Simulation summary

We ran r2SCAN meta-GGA on the (C_O–Sr_Hf) defect complex in ferroelectric orthorhombic HfO₂ (in its lowest form at each charge) (remark: the supercell may bias an open shell's anisotropy; not checked against measurements) and found that its slope of the formation energy with tensile biaxial strain in the (001) plane (charge -1, Fermi level at the valence band top) is -245 meV/% and its slope of the formation energy with tensile strain under uniaxial stress along [100] (charge -1, Fermi level at the valence band top) is -80 meV/%.